{"formula": "Zr5C3As2", "sg": "R-3m", "xc": "r2SCAN", "resistivity ρa at T = 300 K [μΩ cm]": 25, "electrical resistivity along the c axis at 300 K [μΩ cm]": 150}
{"formula": "Ge2As2Te5", "sg": "P-3m1", "case": "electrons", "xc": "r2SCAN + SOC", "remark": "The undoped crystal's own electrons and holes change the coefficient by 10 μV/K or more up to 10¹⁸ per cm³ at 300 K, up to 10¹⁹ at 600 K and up to 10²⁰ at 900 K, and the second set's often at heavier doping and lower temperature too. Those values, of which some even have their sign reversed, hang on the gap, and on giving electrons and holes the same relaxation time. r2SCAN usually makes a gap too narrow. HSE06 gives these bands a gap of 0.37 eV", "Seebeck coefficient S at T = 600 K and doping concentration 1e+18 cm⁻³ [uV/K]": 13, "Seebeck coefficient S at T = 600 K and doping concentration 1e+19 cm⁻³ [uV/K]": -121, "Seebeck coefficient S at T = 600 K and doping concentration 1e+20 cm⁻³ [uV/K]": -200, "Seebeck coefficient S at T = 600 K and doping concentration 1e+21 cm⁻³ [uV/K]": -103}
{"formula": "orthorhombic Na2Zn2Si2O7", "sg": "Ama2, no. 40", "xc": "r2SCAN", "highest phonon frequency ω_max [1/cm]": 1046, "highest LO phonon frequency at Γ [1/cm]": 1046, "centroid of the phonon DOS [1/cm]": 413, "Debye temp. (from avg. phonon frequency) [K]": 793, "maximum phonon gap [1/cm]": 126, "ZPVE [meV per atom]": 76.8}
{"formula": "monoclinic YWN3", "sg": "C2/c, no. 15", "xc": "r2SCAN", "εs": 14.9}
{"formula": "monoclinic Hf3NiPd3As4", "sg": "Pm, no. 6", "xc": "r2SCAN", "remark": "without LO-TO splitting", "highest-frequency Γ mode without LO–TO splitting [1/cm]": 265}
{"formula": "orthorhombic ordered In0.2Al0.8Sb", "sg": "Imm2, no. 44", "case": "at 300 K", "xc": "r2SCAN+rVV10", "phonon thermal conductivity in the a direction inside one 100 nm grain [W m-1 K-1]": 9.1, "b-axis κph within one 100 nm crystallite [W m-1 K-1]": 4.0, "intragranular κ_lat along the c axis (grain size 100 nm) [W m-1 K-1]": 5.7}
{"formula": "cubic ordered Ga0.875Al0.125Sb", "sg": "F-43m, no. 216", "xc": "r2SCAN", "bandgap temperature coefficient dE_g/dT at 300 K [meV/K]": -0.33, "ΔEg(ZPR) [meV]": -45, "band gap renormalization at 300 K [meV]": -113, "Eg(300 K) − Eg(0 K) [meV]": -68, "orientationally averaged clamped-ion permittivity": 14.40}
{"formula": "cubic Ni2VAl", "sg": "Fm-3m, no. 225", "xc": "r2SCAN", "averaged Ni self-IFC [N/m]": 66, "averaged V self-IFC [N/m]": 163, "averaged Al self-IFC [N/m]": 163}
{"formula": "orthorhombic SrZnSnSe4", "sg": "Ama2, no. 40", "xc": "r2SCAN+rVV10 and r2SCAN", "elastic tensor component C44 [GPa]": 26.0, "elastic tensor component C55 [GPa]": 16.5, "elastic tensor component C66 [GPa]": 13.6}
{"formula": "monoclinic AgAs3O8", "sg": "C2/m, no. 12", "xc": "r2SCAN", "high-frequency dielectric constant": 3.64, "ionic dielectric constant": 6.62, "optical refractive index": 1.91, "refractive index anisotropy (Δn)": 0.162, "below-gap reflectance": 0.097, "electronic polarizability [Å³ per formula unit]": 17.7}
{"formula": "rhombohedral Sr6ScAl(BO3)6", "sg": "R-3, no. 148", "case": "at 600 K", "xc": "r2SCAN", "phonon frequency at 50% of cumulative κ_lat (grain size 100 nm) [1/cm]": 63, "phonon frequency at 90% of cumulative κ_lat (grain size 100 nm) [1/cm]": 213}
{"formula": "2H-CuCrO2", "case": "at 600 K", "xc": "r2SCAN+U", "κ_lat [W m-1 K-1]": 28, "lattice thermal conductivity without isotope scattering [W m-1 K-1]": 28, "lattice thermal conductivity at a grain size of 100 nm [W m-1 K-1]": 16, "lattice heat diffusivity [mm²/s]": 7.9, "isochoric heat capacity Cv [MJ/(m³ K)]": 3.50, "mode-heat-capacity-weighted average anharmonic linewidth as a percentage of frequency": 2.4}